{"compound": "Ti2WMo2Mn6In", "space_group": "Immm", "method": "r²SCAN", "energy above competing phases [meV/atom]": 182, "states at Fermi level [per eV per atom]": 0.74}
{"compound": "CuGa2RhS5", "space_group": "Cmc21", "method": "r²SCAN+rVV10", "volume [Å³/atom]": 18.8}
{"compound": "YZrNi2Si2", "space_group": "P63/mmc", "method": "r²SCAN", "formation energy [eV/atom]": -0.85}
{"compound": "HfFeP", "space_group": "Pnma", "method": "GGA-PBEsol", "shear modulus [GPa]": 137, "Young's modulus [GPa]": 343}